DFT results

When ordered Hf0.5Zr0.5RuSb [P-4m2] (+2.4% uniaxial strain along [110]) is calculated with optB88-vdW, the mean atomic volume is 21.5 Å³/atom.